DFT results

compound  symmetry  system  functional  remark  result
amorphous SiO2  -  one H2O molecule, at one cell's lowest site, centred 2.69 Å from the nearest atom of the undisturbed glass, closest contact H to O 2.06 Å, at rest  r²SCAN+rVV10  a learned potential made the glass  guest harm. vib. freq. (7th highest, glass fixed) 190 cm⁻¹; guest harm. vib. freq. (8th highest, glass fixed) 130 cm⁻¹; guest harm. vib. freq. (9th highest, glass fixed) 70 cm⁻¹
F⁻-promoted hydrolytic cleavage of the Si–N bond of SiF3-N(SiH3)2 (a cluster representing silicon nitride) in water  -  1 M etchant, 3 more waters treated explicitly, associative channel  ωB97M-V/SMD//B3LYP-D4  this method missed its lab check; ωB97M-V's Si-N barriers are far below those from measured etch rates  largest free energy barrier at 25 °C measured from the reactants or any preceding on- or off-pathway minimum 67.9 kJ/mol; per-bond log10 TST rate (rate in s⁻¹) for 1 M etchant at T = 25 °C 0.9
amorphous In-Ga-Zn oxide (In:Ga:Zn = 1:3:6)  -  O atom (bonded to 1 Ga and 2 Zn; 2.66 Å from the defect) at interstitial H (charge -1; as H on metal; nearest metals Zn at 1.7 Å, Zn at 1.7 Å, Ga at 2.6 Å, Zn at 2.7 Å and Ga at 3.0 Å)  LAK on r²SCAN geometries  such values missed their lab check; a learned potential made the glass; usually not the lowest form at this charge  C_Q(¹⁷O) 4.63 MHz
the reaction Co(CH3CH(CH2)CH3)Cl* → CoCl* + CH3CH(CH2)CH3* on Al/Co-terminated CoAl(110)  -  -  rev-vdW-DF2  this method missed its lab check; the program warned about an electronic state  activation barrier relative to the adsorbed reactant 0.24 eV
Ti-alloyed polar Pca2₁ Hf0.5Zr0.5O2 with Ti on 3.12% of cation sites  -  0 GPa, Zr16Hf15TiO64 quasirandom supercell, single configuration  LDA  not checked against measurements  a 5.192 Å; lattice constant b 4.987 Å; c lattice parameter 5.007 Å
Si-O scission by HO2⁻(aq) (no O-O scission in the anion, SiO2 modeled as the cluster Si(OSiH3)2(OH)-OSiH3)  -  1 M etchant, 3 more waters treated explicitly, associative channel  LC-ωPBE-D3(BJ)/SMD//B3LYP-D4  this method missed its lab check  complexation free energy at 25 °C (reactant complex minus separated reactants) -16.5 kJ/mol; ΔG of TS1 for Si-O bond formation at 25 °C with respect to the separate reactants 40.5 kJ/mol; free energy ΔG of the reaction intermediate referenced to infinitely separated reactants (adduct, 25 °C) 8.3 kJ/mol; Gibbs free energy of TS2 (Si–O bond cleavage) relative to the separated reactants at 25 °C 54.5 kJ/mol; free energy of the product complex with respect to the isolated reactants at 25 °C 14.1 kJ/mol
the aqueous oxidation of the Ge-Si bond of GeH2(SiH3)-SiH3 (a cluster model of SiGe) by HOCl  -  3 further explicit waters, etchant at 1 mol/L, one-step oxidation  PBE0-D3(BJ)/SMD//B3LYP-D4  this method missed its lab check; the change with temperature is unreliable; ωB97M-V's barriers for Ge and SiGe are far above those from measured etch rates  per-bond log10 TST rate (rate in s⁻¹) for 1 M etchant at T = 80 °C -1.4
In-Ga-O in the amorphous phase (In:Ga at. ratio 1:1)  -  O atom (bonded to 3 In; to 3 In and 1 Ga without the defect; 3.36 Å from the defect) at an O vacancy (charge 0; the missing O was bonded to 1 In and 2 Ga; nearest metals Ga at 1.7 Å, Ga at 1.7 Å, In at 2.5 Å, In at 2.9 Å and Ga at 3.2 Å)  r2SCAN  not checked against measurements; a learned potential made the glass; with the core hole its sign may differ  initial-state ΔBE(O 1s) vs. the O mean in the defect-free film -0.56 eV; initial-state O 1s core-level binding energy shift relative to the same atom in the defect-free structure -0.25 eV
Li3 Sn4 Zn2  P63/mmc, #194  crystal structure from r2SCAN  HSE06 + Boltzmann transport with a constant relaxation time  the same calculation in r2SCAN missed its lab check on Hall coefficients for a constant mean free path  ordinary Hall coefficient for B ∥ a and ωcτ ≪ 1 at 295 K (RH < 0 for electrons) 16.6 ×10⁻¹⁰ m³/C; normal Hall coefficient at 295 K in a weak magnetic field parallel to c (negative for n-type conduction) 13.9 ×10⁻¹⁰ m³/C; ordinary Hall effect (OHE) coefficient averaged over orientations at 295 K (weak field, negative for electrons) 15.7 ×10⁻¹⁰ m³/C
rearranged form of bare C54-TiSi2(001), after adsorbing 5.1 Cl per nm²  -  removal of one surface atom as TiCl(g), 1.57 nm² cell  RPBE//r²SCAN+rVV10  not checked against measurements; a rebuilt layer, which a real surface needn't reach; an upper bound  E_removal (easiest site found, any ligands from the surface) 5.21 eV
β-trisilicon tetranitride  -  Ge_Si–O_i, charge -1, spin 1/2, about C1 symmetry, nucleus: N with 3 Si at 1.74 to 1.75 Å, 2.54 Å from the atom with the most spin  r²SCAN on HSE06 geometries  this charge is never the stable one  ¹⁴N NQCC -2.33 MHz; site spin magnetisation (Voronoi-cell integration) 0.058 electrons
the reaction Hacac* → acac* + H* on Al-terminated RuAl(100)  -  Hacac: acetylacetone (enol), acac: acetylacetonate  optB88-vdW//rev-vdW-DF2  not checked against measurements  ΔE_rxn (species adsorbed separately) -0.18 eV